First-principles data

Within DFT-r2SCAN, ZrNbRuC (space group P-6m2) is found to have a density of states within about 0.2 eV of the Fermi level of 0.582 states/eV per atom.